Q: What does vdW-DF give for MnFePt6 in P4/mmm?
A: The computed energy gap is 0.00 eV.

Task: estimate the HSE06@PBE result for tetragonal LaOF.
Answer: computed energy gap 6.94 eV